First-principles data

## Al2GaInSe6 [P1], Ti_Al (site 1 of 2), doped with 25% titanium
DFT-PBEsol results
length of lattice vector a: 6.771 Å
lattice constant b: 6.746 Å
c: 6.800 Å
mean dopant–neighbour distance over the 4 closest atoms: 2.446 Å
change in average atomic volume: 0.961 %